Computed values

At the HSE06 level, a substitutional Ag impurity at the B site in cubic boron arsenide (F-43m) (Δμi = 0 for all elements, relative to the elemental phases) (remark: not checked against measurements) shows a defect formation energy E^f for a mid-gap Fermi level of 4.29 eV, a most stable charge state with the Fermi level at midgap of -1 e, a defect formation energy ΔHD,q (q = +1, EF = EV) of 4.03 eV, a defect formation energy ΔHD,q (q = 0, EF = EV) of 4.38 eV, a defect formation energy ΔHD,q (q = -1, EF = EV) of 5.21 eV and a defect formation energy ΔHD,q (q = -2, EF = EV) of 6.64 eV.
At the transition-state theory on HSE06-D3(BJ)//r2SCAN+rVV10 level, the reaction In-O-H* + SiCl4 → In-O-SiCl3* + HCl (next cycle's ligand exchange; following O-H* + InMe3 → O-InMe2* + CH4 and then O-InMe2* + H2O → O-InMe(OH)* + CH4 and then O-InMe(OH)* + H2O → O-In(OH)2* + CH4; the grafted In is bonded to one O and one OH of the surface) on α-cristobalite SiO2(101) with 4.9 single silanols per nm² (1.63 nm² cell) (remark: r2SCAN+rVV10 missed its lab check on barriers; a lower path may exist; other bonds change too; the starting surface has a lower form) shows a log10 of the reaction rate per free site (s⁻¹) from the gas phase at 1 Torr and 100 °C of 1.9, a log10 of the reaction rate per free site (s⁻¹) from the gas phase at 1 Torr and 200 °C of 1.7, a log10 of the reaction rate per free site (s⁻¹) from the gas phase at 1 Torr and 300 °C of 1.5, a log10 of the reaction rate per free site (s⁻¹) from the gas phase at 1 Torr and 400 °C of 1.5, a log k (k in s⁻¹) for crossing the barrier from an intermediate, 100 °C of -2.6 and a log k (k in s⁻¹) for crossing the barrier from an intermediate, 200 °C of 0.5.